Computed values

PBEsol predicts that the Si supercell with 1 Ga inserted and 3 Si deleted (structure no. 962460) has an energy relative to the starting structure of -0.05 eV. PBEsol predicts that HfO2: the (−111) surface of monoclinic HfO2 with 1 O and 4 H added, structure b7c3f3 has an energy relative to the starting structure of -1.89 eV. r2SCAN predicts that AlN: AlN with 1 C and 2 O added, and 2 N removed, structure 9576e8 has an energy relative to the starting structure of -1.55 eV. PBEsol predicts that SiO2: α-quartz with 2 F and 2 H added, and 1 O removed, in charge state +2, structure 66652e has an energy relative to the starting structure of -0.31 eV.